Computed values

Within HSE12s, Fe₂TlSe₂ in I4/mmm is found to have a largest spin moment on one atom of 3.311 μB.
SmMoO4Cl in C2/m was studied in mTASK, where its largest spin moment on one atom equals 4.904 μB.
A (100) film of Fe4Pd4Ni5 (about 9 Å thick (on the ordered crystal's own axes), with Pt for the outermost Fe) was studied in HSE06, where its largest spin moment on one atom equals 3.590 μB.
Within HSE06, MnNb₂S₄Se₂ in P3m1 (remark: not the ground state) is found to have a largest spin moment on one atom of 3.780 μB.
Within PBEsol, the (10-10) surface of Fe2Co3Ge in P-3m1 (3.4 Å film) is found to have a largest spin moment on one atom of 2.907 μB.
Ba2CuF6 in Cmce was studied in PBEsol, where its largest spin moment on one atom equals 0.705 μB.
A neutral missing platinum atom (site 3 of 5) in TaFePt₁₄ in P4/mmm (32 atoms/cell) was studied in HSE06, where its largest spin moment on one atom equals 3.836 μB.
Arsenic incorporated on the sulfur sublattice (next to 5 Gd) in gadolinium disulfide (GdS₂) in P2₁/c (on 1 of 16 sublattice sites) was studied in r2SCAN, where its largest spin moment on one atom equals 6.807 μB.
A neutral In vacancy (site 1 of 2) in CrAu12In3 in P4/mmm (32-atom cell) was studied in HSE06, where its largest spin moment on one atom equals 4.153 μB.
A neutral interstitial lithium atom in RbGeSbBr₆ in P312 (27 atoms/cell) was studied in r2SCAN (remark: doubtful: the cell's symmetry or starting geometry may have kept it from a lower structure), where its largest spin moment on one atom equals 0.454 μB.
Within MS0, copper(II) molybdate (CuMoO₄) in C2/c is found to have a largest spin moment on one atom of 0.691 μB.
Within r²SCAN+rVV10, Ba₂CoB₂O₆(100) surface in C2/m (8.3 Å slab) (remark: not the ground state) is found to have a largest spin moment on one atom of 2.626 μB.
A neutral missing nitrogen atom in RbC₂N₂I₃ in Pmmn (32 atoms/cell) was studied in HSE06 (remark: doubtful: differences from other cells or methods may come from unequal k-meshes, smearings or other settings), where its largest spin moment on one atom equals 0.463 μB.
Within HISS, Fe₃CoNi₁₂ in Amm2 is found to have a largest spin moment on one atom of 3.541 μB.
Mn₂SnS₆ in C2/m was studied in r²SCAN+rVV10, where its largest spin moment on one atom equals 3.161 μB.
Within r2SCAN, UCo(110) surface in I2₁3 (4.4 Å slab) (remark: doubtful) is found to have a largest spin moment on one atom of 2.155 μB.